1. MgSi2Y in Pnma: r2SCAN meta-GGA ε_1 at 633 nm 5.7, optical dielectric constant (imaginary part, 633 nm) 19
2. Mg2MoRu in P4mm: r2SCAN meta-GGA ε_1 at 633 nm 15, optical dielectric constant (imaginary part, 633 nm) 23
3. ZrTaAlC in P-3m1: r2SCAN meta-GGA ε_1 at 633 nm 4.0, optical dielectric constant (imaginary part, 633 nm) 15
4. Yb3Zn11 in Immm: r2SCAN meta-GGA ε_1 at 633 nm -15, optical dielectric constant (imaginary part, 633 nm) 21